{"formula": "amorphous InGaZnO4 (cooled at 270 K/ps)", "case": "O atom (bonded to 2 In, 1 Ga and 1 Zn at 1.93 to 2.28 Å), defect-free, quenched sample 8", "xc": "r2SCAN with semicore states", "remark": "such values missed their lab check; a learned potential made the glass", "oxygen-17 quadrupolar coupling C_Q [MHz]": 5.11}
{"formula": "amorphous oxide with a metal composition of In:Ga:Zn = 5:1:6", "case": "O atom (bonded to 2 In and 2 Zn; 3.82 Å from the defect) at an O vacancy holding one H (charge +1; as H on metal; the missing O was bonded to 1 In, 1 Ga and 1 Zn; nearest metals Ga at 1.8 Å, In at 2.0 Å, Zn at 2.8 Å, In at 3.4 Å and Zn at 3.7 Å)", "xc": "HSE06 on r2SCAN geometries", "remark": "such values missed their lab check; a learned potential made the glass", "oxygen-17 quadrupolar coupling C_Q [MHz]": 5.20}
{"formula": "a-In-Ga-O (cation ratio In:Ga = 2:1)", "case": "O atom (bonded to 4 In at 2.14 to 2.45 Å), defect-free, quenched sample 1", "xc": "HSE06 on r2SCAN geometries", "remark": "such values missed their lab check; a learned potential made the glass", "oxygen-17 quadrupolar coupling C_Q [MHz]": -2.35}
{"formula": "amorphous oxide with a metal composition of In:Ga:Zn = 1:1:2", "case": "O atom (bonded to 2 Ga and 1 Zn; 3.48 Å from the defect) at an O vacancy holding two H (charge 0; as two H on metals; the missing O was bonded to 3 In and 1 Zn; nearest metals In at 2.1 Å, Zn at 2.3 Å, In at 2.5 Å, In at 2.6 Å and Zn at 3.4 Å)", "xc": "HSE06 on r2SCAN geometries", "remark": "such values missed their lab check; a learned potential made the glass; includes a lasting rearrangement of the glass", "oxygen-17 quadrupolar coupling C_Q [MHz]": 5.46}
{"formula": "amorphous In-Ga-Zn oxide (In:Ga:Zn = 2:1:1)", "case": "O atom (bonded to 2 Ga and 1 Zn at 1.83 to 1.93 Å), defect-free, quenched sample 6", "xc": "r2SCAN with semicore states", "remark": "such values missed their lab check; a learned potential made the glass", "oxygen-17 quadrupolar coupling C_Q [MHz]": 6.54}
{"formula": "a-Ga-Zn-O (cation ratio Ga:Zn = 1:5)", "case": "O atom (of a hydroxyl; neighbours Zn at 2.01 Å (which has 4 O), Zn at 2.09 Å (4 O), Zn at 2.18 Å (4 O); H at 0.969 Å; 0.97 Å from the defect) at interstitial H (charge +1; as a hydroxyl; nearest metals Zn at 2.6 Å, Zn at 2.7 Å, Zn at 2.8 Å, Zn at 3.0 Å and Zn at 3.0 Å)", "xc": "HSE06 on r2SCAN geometries", "remark": "such values missed their lab check; a learned potential made the glass; includes a lasting rearrangement of the glass", "oxygen-17 quadrupolar coupling C_Q [MHz]": -6.49, "asymmetry ηQ of the quadrupole coupling tensor": 0.30}
{"formula": "amorphous oxide with a metal composition of In:Ga:Zn = 1:3:2", "case": "O atom (bonded to 2 Ga and 1 Zn at 1.85 to 1.92 Å) (the 2nd highest in coupling of 3 such), defect-free, quenched sample 7", "xc": "LAK on r2SCAN geometries", "remark": "such values missed their lab check; a learned potential made the glass", "oxygen-17 quadrupolar coupling C_Q [MHz]": 3.95}
{"formula": "amorphous oxide with a metal composition of In:Ga:Zn = 4:2:3", "case": "O atom (bonded to 3 In; to 4 In without the defect; 2.59 Å from the defect) at interstitial H (charge -1; as a hydroxyl; nearest metals Zn at 2.4 Å, In at 2.6 Å, In at 2.6 Å, In at 3.0 Å and In at 3.0 Å)", "xc": "r²SCAN", "remark": "such values missed their lab check; a learned potential made the glass; it may ionize in a larger cell; metals trap two of the electrons, and in HSE06 such forms are almost never as stable as charge +1; includes a lasting rearrangement of the glass", "oxygen-17 quadrupolar coupling C_Q [MHz]": 4.60, "asymmetry ηQ of the quadrupole coupling tensor": 0.88}
{"formula": "amorphous oxide with a metal composition of In:Ga:Zn = 10:1:1", "case": "O atom (bonded to 4 In; 3.11 Å from the defect) at an O vacancy (charge 0; the missing O was bonded to 4 In; nearest metals In at 1.7 Å, In at 2.3 Å, In at 2.6 Å, In at 2.7 Å and Ga at 3.4 Å)", "xc": "r²SCAN", "remark": "such values missed their lab check; a learned potential made the glass; it may ionize in a larger cell", "oxygen-17 quadrupolar coupling C_Q [MHz]": 3.41, "asymmetry ηQ of the quadrupole coupling tensor": 0.86}
{"formula": "amorphous oxide with a metal composition of In:Ga:Zn = 2:1:3", "case": "O atom (bonded to 3 Zn; 4.00 Å from the defect) at an O vacancy holding two H (charge +2; as one H on metal and a hydroxyl; the missing O was bonded to 1 In and 3 Zn; nearest metals Zn at 1.7 Å, Zn at 2.2 Å, Zn at 2.2 Å, In at 2.5 Å and Zn at 3.0 Å)", "xc": "LAK on r2SCAN geometries", "remark": "such values missed their lab check; a learned potential made the glass", "oxygen-17 quadrupolar coupling C_Q [MHz]": -1.97}
{"formula": "amorphous oxide with a metal composition of In:Ga:Zn = 1:4:1", "case": "O atom (bonded to 3 Ga; 3.21 Å from the defect) at interstitial H (charge -1; as H on metal; nearest metals Ga at 1.6 Å, Ga at 2.2 Å, Ga at 3.2 Å, Ga at 3.3 Å and In at 3.4 Å)", "xc": "r²SCAN", "remark": "such values missed their lab check; a learned potential made the glass; usually not the lowest form at this charge; includes a lasting rearrangement of the glass", "oxygen-17 quadrupolar coupling C_Q [MHz]": 5.42, "asymmetry ηQ of the quadrupole coupling tensor": 0.29}
{"formula": "a-In-Zn-O (cation ratio In:Zn = 5:1)", "case": "O atom (bonded to 4 In at 2.13 to 2.33 Å), defect-free, quenched sample 1", "xc": "r2SCAN with semicore states", "remark": "such values missed their lab check; a learned potential made the glass", "oxygen-17 quadrupolar coupling C_Q [MHz]": 2.94}
{"formula": "amorphous oxide with a metal composition of In:Ga:Zn = 3:2:1", "case": "O atom (bonded to 3 Ga at 1.85 to 1.87 Å), defect-free, quenched sample 1", "xc": "LAK on r2SCAN geometries", "remark": "such values missed their lab check; a learned potential made the glass", "oxygen-17 quadrupolar coupling C_Q [MHz]": 4.36}
{"formula": "amorphous In-Ga-Zn oxide (In:Ga:Zn = 1:2:1)", "case": "O atom (bonded to 1 In, 1 Ga and 1 Zn at 1.77 to 2.06 Å), defect-free, quenched sample 4", "xc": "LAK on r2SCAN geometries", "remark": "such values missed their lab check; a learned potential made the glass", "oxygen-17 quadrupolar coupling C_Q [MHz]": 3.96}
{"formula": "amorphous oxide with a metal composition of In:Ga:Zn = 3:1:1", "case": "O atom (bonded to 2 In and 1 Ga at 1.83 to 2.15 Å), defect-free, quenched sample 4", "xc": "HSE06 on r2SCAN geometries", "remark": "such values missed their lab check; a learned potential made the glass", "oxygen-17 quadrupolar coupling C_Q [MHz]": 5.04}
{"formula": "a-In-Ga-O (cation ratio In:Ga = 1:2)", "case": "O atom (bonded to 3 Ga; 2.87 Å from the defect) (the lower in coupling of 2 such) at an O vacancy (charge 0; the missing O was bonded to 2 In and 1 Ga; nearest metals Ga at 1.6 Å, In at 1.9 Å, In at 2.4 Å, Ga at 3.0 Å and Ga at 3.4 Å)", "xc": "LAK on r2SCAN geometries", "remark": "such values missed their lab check; a learned potential made the glass", "oxygen-17 quadrupolar coupling C_Q [MHz]": 5.95}
{"formula": "a-Ga-Zn-O (cation ratio Ga:Zn = 1:2)", "case": "O atom (bonded to 3 Zn; to 4 Zn without the defect; 2.11 Å from the defect) at interstitial H (charge -1; as H on metal; nearest metals Ga at 1.5 Å, Zn at 2.2 Å, Zn at 2.3 Å, Zn at 2.9 Å and Zn at 3.4 Å)", "xc": "HSE06 on r2SCAN geometries", "remark": "such values missed their lab check; a learned potential made the glass; usually not the lowest form at this charge", "oxygen-17 quadrupolar coupling C_Q [MHz]": 4.28}
{"formula": "amorphous oxide with a metal composition of In:Ga:Zn = 3:1:2", "case": "O atom (bonded to 3 In and 1 Zn; 3.26 Å from the defect) at interstitial H (charge -1; as a hydroxyl; nearest metals In at 2.4 Å, In at 2.5 Å, Ga at 2.6 Å, Zn at 2.7 Å and Zn at 2.8 Å)", "xc": "LAK on r2SCAN geometries", "remark": "such values missed their lab check; a learned potential made the glass; metals trap two of the electrons, and in HSE06 such forms are almost never as stable as charge +1", "oxygen-17 quadrupolar coupling C_Q [MHz]": -1.79}
{"formula": "a-Ga₂O₃", "case": "O atom (bonded to 3 Ga; 2.53 Å from the defect) at an O vacancy (charge +2; the missing O was bonded to 3 Ga; nearest metals Ga at 2.4 Å, Ga at 2.5 Å, Ga at 2.6 Å, Ga at 3.5 Å and Ga at 3.5 Å)", "xc": "HSE06 on r2SCAN geometries", "remark": "such values missed their lab check; a learned potential made the glass; includes a lasting rearrangement of the glass", "oxygen-17 quadrupolar coupling C_Q [MHz]": 6.37}
{"formula": "amorphous oxide with a metal composition of In:Ga:Zn = 2:2:1", "case": "O atom (bonded to 2 In and 1 Ga at 1.87 to 2.53 Å), defect-free, quenched sample 5", "xc": "r2SCAN with semicore states", "remark": "such values missed their lab check; a learned potential made the glass", "oxygen-17 quadrupolar coupling C_Q [MHz]": 3.42}
{"formula": "amorphous oxide with a metal composition of In:Ga:Zn = 4:1:1", "case": "O atom (bonded to 3 In; 3.55 Å from the defect) at an O vacancy (charge 0; the missing O was bonded to 3 In; nearest metals In at 1.5 Å, In at 1.9 Å, In at 2.9 Å, In at 3.5 Å and In at 3.7 Å)", "xc": "HSE06 on r2SCAN geometries", "remark": "such values missed their lab check; a learned potential made the glass; the structure isn't a minimum in HSE06", "oxygen-17 quadrupolar coupling C_Q [MHz]": 4.65}
{"formula": "a-In-Ga-O (cation ratio In:Ga = 1:5)", "case": "O atom (bonded to 3 Ga; 3.14 Å from the defect) at interstitial H (charge -1; as H on metal; nearest metals Ga at 1.5 Å, Ga at 2.5 Å, In at 2.5 Å, Ga at 3.0 Å and Ga at 3.2 Å)", "xc": "r²SCAN", "remark": "such values missed their lab check; a learned potential made the glass; usually not the lowest form at this charge; includes a lasting rearrangement of the glass", "oxygen-17 quadrupolar coupling C_Q [MHz]": 4.49, "asymmetry ηQ of the quadrupole coupling tensor": 0.75}
{"formula": "amorphous oxide with a metal composition of In:Ga:Zn = 1:3:6", "case": "O atom (bonded to 1 In, 2 Ga and 1 Zn at 1.81 to 2.32 Å), defect-free, quenched sample 2", "xc": "r2SCAN with semicore states", "remark": "such values missed their lab check; a learned potential made the glass", "oxygen-17 quadrupolar coupling C_Q [MHz]": -4.25}
{"formula": "a-In-Zn-O (cation ratio In:Zn = 1:1)", "case": "O atom (bonded to 1 In and 3 Zn; 3.05 Å from the defect) at an O vacancy holding one H (charge +1; as H on metal; the missing O was bonded to 1 In and 3 Zn; nearest metals Zn at 1.7 Å, In at 2.2 Å, Zn at 2.4 Å, Zn at 2.5 Å and In at 3.3 Å)", "xc": "HSE06 on r2SCAN geometries", "remark": "such values missed their lab check; a learned potential made the glass", "oxygen-17 quadrupolar coupling C_Q [MHz]": -2.42}
{"formula": "a-In-Zn-O (cation ratio In:Zn = 2:1)", "case": "O atom (bonded to 3 In; 3.13 Å from the defect) at an O vacancy holding two H (charge 0; as two H on metals; the missing O was bonded to 4 In; nearest metals In at 2.1 Å, In at 2.2 Å, In at 2.7 Å, In at 3.0 Å and In at 3.5 Å)", "xc": "r²SCAN", "remark": "such values missed their lab check; a learned potential made the glass; the structure isn't a minimum in HSE06", "oxygen-17 quadrupolar coupling C_Q [MHz]": 5.55, "asymmetry ηQ of the quadrupole coupling tensor": 0.32}